HSE06 hybrid DFT predicts that cesium indium oxide (Cs3InO3) in P2_1/c, #14 has a calculated minimum direct energy gap of 3.62 eV, a crystallographic density Dx of 5.19 g/cc and an E_hull (compound itself excluded from the hull) of -16 meV/atom.
r2SCAN meta-GGA gives lanthanum copper silicide (LaCu2Si2) in I4/mmm, #139 a crystallographic density Dx of 6.28 g/cc, an E_hull (compound itself excluded from the hull) of -60 meV/atom, a cohesive energy Ec of 4.83 eV atom⁻¹ and an electronic DOS g(EF) of 0.28 per eV per atom.
HSE06 hybrid DFT gives YZn3P3 in P63/mmc a calculated minimum direct energy gap of 1.97 eV and a calculated band-gap energy (incl. SOC) of 0.78 eV.
r2SCAN meta-GGA gives cesium rhodium selenide (Cs2Rh3Se4) in Fmmm, #69 a crystallographic density Dx of 5.75 g/cc, an E_hull (compound itself excluded from the hull) of -41 meV/atom and a cohesive energy Ec of 3.86 eV atom⁻¹.
r²SCAN+U predicts that Ti3V5O16 in Cm has an energy to create one oxygen vacancy on a crystal facet of 3.52 eV.
r2SCAN meta-GGA predicts that lead titanium oxide (PbTi3O7) in P2_1/m, #11 has a crystallographic density Dx of 5.74 g/cc, an E_hull (compound itself excluded from the hull) of -8 meV/atom and a cohesive energy Ec of 6.32 eV atom⁻¹. As measured, it has a density of 5790 kg/m³, or 5.79 g/cm³ (monoclinic).
HSEsol predicts that KBaPtBi intermetallic in Ama2, #40 has a net spin moment of 0.00 μB/atom.
r²SCANh predicts that potassium copper vanadium oxide (K2CuV2O8) in P2_1, #4 (remark: the magnetic order is undecided) has a max. atomic moment of 0.81 Bohr magnetons, a saturation magnetisation μ_0M_s of 0.06 T and an energetic preference for ferromagnetism over the lowest-lying alternative ordering of 0.0 meV per magnetic atom.